With MEAM (force field), we obtain for tetragonal MnFeCoNi (I-4m2) a maximum zone-centre phonon frequency ω_max of the modelled cell of 287.2 cm^-1 and an E_mix (ref. Mn2CoNi and Fe2CoNi, both I-4m2) of -7.979 meV/atom. Calculations on tetragonal Nb4Mo (I4/m) with DFT-r2SCAN yield a lattice constant a of 7.346 Å, a c-axis length of 3.240 Å, a mass density of 8.883 g/cc, an avg. NN distance rNN of 2.786 Å, a shortest bond length from Nb to its first coordination sphere of 2.786 Å and a distance from Nb to its farthest first-shell neighbor of 3.345 Å. Calculations on orthorhombic InGa2NAs2 (Imm2) (+1.12% shear strain between [100] and [001]) with DFT-PBEsol yield an electronic DOS in a window of about ±0.2 eV centered on the Fermi energy of 0.092 states/eV per atom, a strain energy per atom of 0.382 meV/atom and a shear stress τ of 0.551 GPa. With CAM-B3LYP+SOC, we obtain for monoclinic ordered In0.75Ga0.25As0.75Sb0.25 (Pm) an atomic volume of 28 A^3/atom.